Simulation summary

[HSE06] HgGeF6 [P-1]: assured DOS mass md* for electrons from HSE06 = 0.46 m₀, HSE06 minimum same-k energy spacing from the lowest conduction band to the next near the conduction band minimum (up to 5 eV) = 1.82 eV
[HSE06] SrDy2O4 [Pnma] (remark: without spin-orbit coupling): assured DOS mass md* for electrons from HSE06 = 0.78 m₀, HSE06 minimum same-k energy spacing from the lowest conduction band to the next near the conduction band minimum (up to 5 eV) = 0.43 eV
[HSE06] olivine-type NaSmGeO4 (remark: without spin-orbit coupling): assured DOS mass md* for electrons from HSE06 = 0.44 m₀, HSE06 minimum same-k energy spacing from the lowest conduction band to the next near the conduction band minimum (up to 5 eV) = 1.16 eV
[HSE06] LiBeSb [P6_3mc]: assured DOS mass md* for electrons from HSE06 = 2.45 m₀, HSE06 minimum same-k energy spacing from the lowest conduction band to the next near the conduction band minimum (up to 5 eV) = 0.06 eV, limited electron m*_DOS (HSE06) = 2.45 m₀